Simulation summary

1. BiCsMg(100) surface (P4/nmm), 7.5 Å thick: BLYP+D3(BJ) electron affinity χ 2.1 eV
2. Si₆Sn (C2/m), neutral native Si interstitial, simulation box of 42 atoms: hybrid DFT (HSE06) calculated electronic gap between occupied and empty levels 0.000 eV
3. Hg₂Te₃Zn(112̄0) surface (P3m1), 9.0 Å thick: hybrid DFT (HSE06) (remark: doubtful: it includes the strain energy of another functional's geometry) surface energy γ 0.1 J m-2
4. C₂Hf₂N₃Zr₃ (Cm): DFT (PBEsol) average DOS within approximately ±0.4 eV of the Fermi level 0.235 states/eV per atom
5. La₃N₆Ti₂ (I4/mmm): SevenNet-0 (machine-learned potential) compression modulus 148 GPa
6. InRu₃Sc₂(100) surface (Cmmm), 8.8 Å thick: MS-B86bl (remark: doubtful: it includes the strain energy of another functional's geometry) surface energy γ 2.0 J m-2
7. Sn4Si4C3Ge5 (P1), Ga substituting for Si (site 1 of 4), 1 in 8: optPBE-vdW (remark: doubtful: it includes the strain energy of another functional's geometry) substitution energy E_sub -0.4 eV
8. NSiZr₃(100) surface (Cmcm), 5.1 Å thick: DFT (LDA) average DOS within approximately ±0.2 eV of the Fermi level 0.799 states/eV per atom